Crystal; Symmetry; System; Theory; Largest local magnetic moment (spin contribution) [Bohr magnetons]
TaRuPb2O6; P4/mmm; under biaxial strain of +2% in the (110) plane; HSE06; 0.768
Tl2MoNaF6; Fm-3m; -; mBJ; 2.624